DFT results

With r2SCAN, we obtain for one B atom captured by the Ti monovacancy in Al1 Ti1 (space group P4/mmm) (4 Ti and 8 Al around the boron atom) (remark: run without spin, though r2SCAN would give the crystal moments; it has a very soft mode at the vacancy, so its vibrations are rough) an energy quantum of the softest of the three localised boron vibrations with the host held fixed of 2 meV, an energy quantum of the second-highest of the three localised boron vibrations with the host held fixed of 33 meV and a highest vibrational mode energy ħω of B (host atoms fixed) of 33 meV.
With ωB97M-V/SMD//B3LYP-D4, we obtain for the SiON wet-etch step in which OH⁻ cleaves the Si-N bond of the model cluster Si(OSiH3)2(OH)-NHSiH3 in water (associative attack at 1 molar etchant, with 3 more water molecules included explicitly) (remark: this method missed its lab check) a Gibbs free energy of the reactant complex relative to the separated reactants at 25 °C of -8.6 kJ/mol, a Gibbs energy of activation for TS1 measured from the separated reactants (Si-O formation and H transfer, 25 °C) of 34.8 kJ/mol, a relative free energy ΔG of the adduct IM1 at 25 °C (separated reactants taken as zero) of -3.6 kJ/mol, a Gibbs free energy of the second transition state (H transfer) relative to the separated reactants at 25 °C of 38.3 kJ/mol, a relative Gibbs energy of the adduct INT2 (25 °C, separated reactants as zero) of 28.8 kJ/mol and a Gibbs free energy of the product complex relative to the separated reactants at 25 °C of -44.6 kJ/mol.
Calculations on the reaction Al(CH3)3F* → Al(CH3)3* + F* on Mo(321) with harmonic transition-state theory on optB88-vdW//rev-vdW-DF2 (remark: the same calculation in rev-vdW-DF2 missed its lab check on barriers; only an estimate, as no saddle converged) yield a log10(k_rev/s⁻¹) at 300 °C, per site at unit coverages of 2.9.
Calculations on the reaction Mo(Cp)* → Mo(cyclo[CCHCHCHCH])* + H* on Si-terminated tetragonal MoSi2(112) with harmonic transition-state theory on rev-vdW-DF2 (remark: this method missed its lab check on barriers) yield a log10 kf(200 °C) in s⁻¹ of -8.1, a log10 kf(300 °C) in s⁻¹ of -4.4, a log10 kf(400 °C) in s⁻¹ of -1.9 and a log10(k_rev/s⁻¹) at 300 °C, per site at unit coverages of -3.5.
Calculations on the reaction Ti(CH3CH(CH3)O)* → Ti* + CH3CH(CH3)O* on Si-terminated C54-TiSi2(111) with RPBE//rev-vdW-DF2 (remark: this method puts whole depositions too far uphill) yield a reaction energy for separately adsorbed reactants and products of 1.27 eV.
With PBEsol, we obtain for wurtzite AlN with Mg on 16.7% of the cation sites and Zr on 16.7% of the cation sites ((0001) film at +2% biaxial strain, one quasi-random Al32Mg8Zr8N48 cell, single domain) (remark: the same calculation in r2SCAN+rVV10 missed its lab check) an effective piezoelectric coefficient d33,f of a clamped film along the film normal of 20.48 pm/V.
With r2SCAN+rVV10, we obtain for Ca/Hf co-doped zinc-blende AlN (12.5% Ca and 12.5% Hf, as fractions of cation sites) (cell and ions relaxed to zero stress, single Al36Ca6Hf6N48 SQS cell) (remark: not checked against measurements) a ΔE relative to wurtzite of 74.8 meV per formula unit.
Calculations on the aqueous protolytic equilibrium [Pd(C6H5N3)(H2O)3]²⁺ ⇄ [Pd(C6H4N3)(H2O)3]⁺ + H⁺ (ligand, in any protonation state: benzotriazole) with DLPNO-CCSD(T)/CBS//B3LYP-D4 plus ωB97M-V/SMD solvation with no outer waters and a literature proton hydration energy (remark: the same calculation in ωB97M-V/SMD missed its lab check; the method's mean absolute error on like measurements is 4.4 log units) yield an acidity constant pK_a at 25 °C of -1.1.
Calculations on the reactant complex of the gas-phase oxidative addition MoCp2 + SiH2Cl2 → MoH(SiHCl2)Cp2 (on the triplet surface) with PBE0-D3(BJ)//ωB97X-D3(BJ) (remark: not checked against measurements) yield a 298 K enthalpy referenced to the isolated reactants of -16.9 kJ/mol.
With r2SCAN+rVV10, we obtain for MoCl5 adsorbed on a full inhibitor layer of acetic acid (bound by AcOH → C2H3O2* + ½ H2; 5.6 per nm²), less one molecule per cell, on clean (100) surface of TiN (cell footprint 1.78 nm²) a shortest distance from the molecule's Cl to the surface's Ti of 2.43 Å, a precursor Mo height relative to the top of the undisturbed layer (highest heavy atom) of 0.1 Å and a net molecular charge in the adsorbed state (Bader partitioning) of -1.33 e.
With PBEsol ΔSCF on r2SCAN+rVV10 geometries, we obtain for a Cl atom (in BCl2; bonded to B, and to Zn of the surface) of reacted BCl3 (split into BCl2 (on O and Zn) and Cl (on Ga)) on bare amorphous InGaZnO4 (coverage 0.86 per nm²) (remark: not checked against measurements; one small patch, and a learned potential made the glass; other products may be lower) an EB(Cl 2p3/2) − EB(Cl 2p3/2, Cl bonded to B in BCl3 gas) of -0.94 eV.
With DD-RSH-CAM, we obtain for Ge_Ti in rutile TiO2 (space group P42/mnm) a d_min(Ge–O), q = +2 of 1.79 Å, an off-center displacement of Ge (charge state +2) of 0.29 Å, a d_min(Ge–O), q = +1 of 1.83 Å, an off-center displacement of Ge (charge state +1) of 0.12 Å, a d_min(Ge–O), q = 0 of 1.89 Å and an off-center displacement of Ge (charge state 0) of 0.00 Å.
With r2SCAN on PBEsol geometries, we obtain for randomly distributed substitutional Al on Ca sites in Al2 Ca1 (space group Fd-3m) (concentration 18% on the calcium sublattice, 5.9 per 100 sites overall) an estimated relative weight of Ca states in the Fermi-level PDOS of 38 % and an estimated relative weight of Al states in the Fermi-level PDOS of 62 %.
Calculations on a neutral Mg atom interacting with a neutral Mn atom in vacuum (most stable electronic state found, E = 0 for the dissociated atoms) with scalar-relativistic CCSD(T) (remark: not checked against measurements) yield a two-body interaction energy at 1.1 Å separation of 40.81 eV, a two-body interaction energy at 2.6 Å separation of 0.534 eV, a two-body interaction energy at 2.8 Å separation of 0.248 eV and a two-body interaction energy at 3 Å separation of 0.096 eV.
With r2SCAN, we obtain for Ca1 Ge2 Pt2 (space group P4/nmm) (cell and coordinates from the r²SCAN meta-GGA) an areal ballistic conductance for transport normal to the (001) plane of 0.177 ×10¹⁵ S/m², an areal ballistic conductance for transport normal to the (100) plane of 0.683 ×10¹⁵ S/m², an areal ballistic conductance for transport normal to the (110) plane of 0.683 ×10¹⁵ S/m², an areal ballistic conductance for transport normal to the (101) plane of 0.635 ×10¹⁵ S/m² and an areal ballistic conductance for transport normal to the (111) plane of 0.656 ×10¹⁵ S/m².
With transition-state theory with Eckart tunneling on ωB97M-V//ωB97X-D3(BJ), we obtain for the gas-phase reaction HF + cyclo[CH2SiH2CH2SiH2] → CH3SiH2CH2SiH2F (second reactant: a molecular model of a carbosilane ring of two Si; surface modeled: a low-k organosilicate) (remark: not checked against measurements) a common logarithm of the limiting high-pressure reaction probability per collision at 100 °C of -17.1, a common logarithm of the limiting high-pressure reaction probability per collision at 200 °C of -14.2, a common logarithm of the limiting high-pressure reaction probability per collision at 300 °C of -12.4 and a common logarithm of the limiting high-pressure reaction probability per collision at 400 °C of -11.0.